Simulation summary

crystal & system & functional & remark & result \\
\hline
interstitial hydrogen near the interface between Si3N4 and Si(111) & d = 0.9 Å from interface 1 into a-Si3N4, bonding: 1 N (q = +1), 1 N (q = -1) & hybrid DFT (HSE06) & one site in one model; the H stays a proton, with its electrons on the stack's own atoms & net spin polarization N↑ − N↓ in charge state -1 0.00 Bohr magnetons; shortest bond length of the H atom, to N, charge state -1 1.018 Å; q_IAO(H), charge state -1 0.30 e \\
hafnium on the silicon site near the interface of o-Hf0.5Zr0.5O2(100) on a-SiO2 & interface 2, depth 2.1 Å into a-SiO2, 4 oxygen neighbors & hybrid DFT (HSE06) & one site in one model; its depth differs with its charge & net spin polarization N↑ − N↓ in charge state +2 0.00 Bohr magnetons; shortest bond length of the Hf atom, to O, charge state +2 1.922 Å; q_IAO(Hf), charge state +2 1.67 e \\
V_N–F pair near the Si3N4/GaN heterointerface on the polar faces & a-Si3N4/GaN(0001) Ga-face, interface 1, 1.5 Å into the a-Si3N4 & hybrid DFT (HSE06) & one site in one model; the defect moves or rebonds away from this site & net spin polarization N↑ − N↓ in charge state +1 1 Bohr magnetons; shortest bond length of the F atom, to Si, charge state +1 1.723 Å; q_IAO(F), charge state +1 -0.46 e; Hirshfeld spin population of the most spin-polarized atom, Si, charge state +1 0.27 Bohr magnetons \\
V_Ge center in the near-interface region of SiO2-on-Si0.5Ge0.5(001) with Si0.5Ge0.5 strained in plane to Si & in the Si0.5Ge0.5, 4.9 Å away from interface 1, site bonded to 2 germanium and 2 silicon atoms & hybrid DFT (HSE06) & one site in one model & net spin polarization N↑ − N↓ in charge state +1 1 Bohr magnetons; shortest Si–Ge separation across the vacancy, charge state +1 3.07 Å; Hirshfeld spin population of the most spin-polarized atom, Si, charge state +1 0.50 Bohr magnetons \\
an O vacancy with added 2 H near the interface of SiO2 on the polar faces of 4H-SiC & 3.1 Å into the amorphous SiO2 from interface 1, the Si face, (0001), of 4H-SiC against SiO2 & hybrid DFT (HSE06) & one site in one model & net spin polarization N↑ − N↓ in charge state +2 0.00 Bohr magnetons \\
one Ne atom on free-standing monolayer 1H-MoS2 with two neighbouring S vacancies in the upper face & at the transition state for permeation & RPBE-D3(0) on r2SCAN+rVV10 geometries & bonds of the sheet break open; new bonds form within the sheet & total spin moment M_s 0.00 Bohr magnetons \\
V_O plus 2 N replacing 2 neighboring O, near the a-HfO2/a-In2O3 heterointerface & 0.6 angstroms inside the In2O3 (amorphous) from interface 1 & hybrid DFT (HSE06) & one site in one model & net spin polarization N↑ − N↓ in charge state +5 1 Bohr magnetons; Hirshfeld spin population of the most spin-polarized atom, N, charge state +5 0.61 Bohr magnetons \\
an O vacancy with added N near the interface of Al2O3 on Al0.25Ga0.75N(0001) & 0.8 Å into the amorphous Al2O3 from interface 1, the Ga face, (0001), of Al0.25Ga0.75N against Al2O3 & hybrid DFT (HSE06) & one site in one model & net spin polarization N↑ − N↓ in charge state +1 0.00 Bohr magnetons; N–N bond length, the shortest bond of the N atom, in charge state +1 1.593 Å; q_IAO(N), charge state +1 -0.66 e \\
interstitial Si near the interface of Si4O5N2 on Si(001) & located 0.3 Å inside the amorphous Si4O5N2 layer from interface 1, coordinated by 1 N + 3 Si at charge +2 and by 1 O + 2 Si at charge -2 & hybrid DFT (HSE06) & one site in one model; the defect moves or rebonds away from this site & net spin polarization N↑ − N↓ in charge state +1 1 Bohr magnetons; shortest bond length of the Si atom, to H, charge state +1 1.534 Å; q_IAO(Si), charge state +1 0.49 e; Hirshfeld spin population of the most spin-polarized atom, Si, charge state +1 0.43 Bohr magnetons \\
O vacancy with added F near the interface of Al2O3 on In0.5Ga0.5As(001) terminated by As & depth 1.8 Å into a-Al2O3 above interface 1, the upper In0.5Ga0.5As(001) face with As termination & hybrid DFT (HSE06) & one site in one model & net spin polarization N↑ − N↓ in charge state +1 0.00 Bohr magnetons; shortest bond length of the F atom, to Al, charge state +1 1.796 Å; q_IAO(F), charge state +1 -0.51 e \\
Si on Hf's site near the interface of HfO2/SiO2 on Si(001) & depth 1.9 Å into a-HfO2 from the second SiO2–HfO2 interface (interface 3), bonded to 6 O & hybrid DFT (HSE06) & one site in one model & net spin polarization N↑ − N↓ in charge state 0 0.00 Bohr magnetons; shortest bond length of the Si atom, to O, charge state 0 1.610 Å; q_IAO(Si), charge state 0 1.74 e \\
one F atom on free-standing graphene with one N_4V_2 centre (a divacancy whose 4 rim atoms are N) & as landed & HSE06-D3(BJ) on r2SCAN+rVV10 geometries & the spin state depends on the k-mesh & total spin moment M_s 1 Bohr magnetons \\
Ga dangling bond (backed by three N) with Ge in place of the Ga near the interface of HfO2 on GaN(0001) & interface 1 (HfO2 on Ga-polar GaN(0001)), 0.7 Å into the GaN & hybrid DFT (HSE06) & one site in one model & net spin polarization N↑ − N↓ in charge state +2 0.00 Bohr magnetons; shortest bond length of the Ge atom, to N, charge state +2 1.804 Å; q_IAO(Ge), charge state +2 1.34 e \\
an O vacancy with 2 N in place of 2 O beside it near the interface of amorphous Al2O3 on amorphous SiO2 & 1.2 Å into the amorphous Al2O3 from interface 1 & hybrid DFT (HSE06) & one site in one model & net spin polarization N↑ − N↓ in charge state +3 1 Bohr magnetons; Hirshfeld spin population of the most spin-polarized atom, N, charge state +3 0.77 Bohr magnetons \\
interstitial H near the Al2SiO5/GaN(0001) interface & depth 2.8 Å in amorphous Al2SiO5 from interface 2 (N-polar (000-1) GaN/a-Al2SiO5), q = +1: bonded to 1 O, q = -1: bonded to 1 Al & hybrid DFT (HSE06) & one site in one model & net spin polarization N↑ − N↓ in charge state -1 0.00 Bohr magnetons; shortest bond length of the H atom, to Al, charge state -1 1.556 Å; q_IAO(H), charge state -1 -0.27 e \\
oxygen vacancy with an added fluorine atom near the interface of orthorhombic HfO2(100) deposited on amorphous SiO2 & 0.7 Å beyond interface 1, inside orthorhombic HfO2 & hybrid DFT (HSE06) & one site in one model & net spin polarization N↑ − N↓ in charge state 0 1 Bohr magnetons; shortest bond length of the F atom, to Hf, charge state 0 2.103 Å; q_IAO(F), charge state 0 -0.49 e; Hirshfeld spin population of the most spin-polarized atom, Hf, charge state 0 0.28 Bohr magnetons \\
C_O with added H near the a-SiO2/a-InGaZnO4 interface & 2.5 angstroms inside the InGaZnO4 (amorphous) from interface 2 & hybrid DFT (HSE06) & one site in one model; its depth differs with its charge & net spin polarization N↑ − N↓ in charge state +1 0.00 Bohr magnetons \\
V_N+F near the h-BN/1L-WSe2 interface & 1.9 Å into the h-BN from interface 1 & HSE06+D3(BJ) & one site in one model & net spin polarization N↑ − N↓ in charge state +1 1 Bohr magnetons; shortest bond length of the F atom, to B, charge state +1 1.507 Å; q_IAO(F), charge state +1 -0.16 e; Hirshfeld spin population of the most spin-polarized atom, B, charge state +1 0.54 Bohr magnetons \\
Te_ad on free-standing ML 2H-WSe2 & - & hybrid DFT (HSE06) & such sites, shapes and spins missed their lab check & N_↑ − N_↓ (q = +1) 1 Bohr magnetons; Te–Se bond length to the nearest neighbor (q = +1) 2.48 Å; h_Te above the outer atomic plane (q = +1) 2.40 Å; Q_B(Te) at q = +1 0.11 e; N_↑ − N_↓ (q = 0) 0.0 Bohr magnetons; Te–Se bond length to the nearest neighbor (q = 0) 2.47 Å \\
Si vacancy near the interface of Al2O3 on the (0001) face of 4H-SiC & 3.3 Å inside 4H-SiC from interface 1, where its Si face (0001) meets Al2O3, site bonded to 4 C & hybrid DFT (HSE06) & one site in one model & net spin polarization N↑ − N↓ in charge state -3 1 Bohr magnetons; minimum carbon–carbon separation across the vacancy in the -3 charge state 3.28 Å; Hirshfeld spin population of the most spin-polarized atom, C, charge state -3 0.55 Bohr magnetons \\
H at an interstitial site near the interface between the MoS2 monolayer and its amorphous Al2O3 overlayer & 0.3 Å inside 1L MoS2 from interface #2, 1 O neighbours at charge +1, 1 S neighbours at charge -1 & HSE06+D3(BJ) & one site in one model & net spin polarization N↑ − N↓ in charge state -1 0.00 Bohr magnetons; shortest bond length of the H atom, to S, charge state -1 1.386 Å; q_IAO(H), charge state -1 0.05 e \\
N_O with added F near the a-Al2O3/a-InGaZnO4 interface & 2.5 angstroms inside the InGaZnO4 (amorphous) from interface 1 & hybrid DFT (HSE06) & one site in one model & net spin polarization N↑ − N↓ in charge state +4 0.00 Bohr magnetons \\
In substituting for Hf near the a-HfO2/a-InGaZnO4 interface & interface 1, depth 0.4 Å into a-HfO2, 6 oxygen neighbors & hybrid DFT (HSE06) & one site in one model & net spin polarization N↑ − N↓ in charge state -1 0.00 Bohr magnetons; shortest bond length of the In atom, to O, charge state -1 2.004 Å; q_IAO(In), charge state -1 1.19 e \\
V_O + H near the SiO2/Si(001) interface & 1.1 angstroms inside the SiO2 (amorphous) from interface 1 & hybrid DFT (HSE06) & one site in one model & net spin polarization N↑ − N↓ in charge state 0 1 Bohr magnetons; shortest bond length of the H atom, to Si, charge state 0 1.452 Å; q_IAO(H), charge state 0 -0.18 e; Hirshfeld spin population of the most spin-polarized atom, Si, charge state 0 0.58 Bohr magnetons \\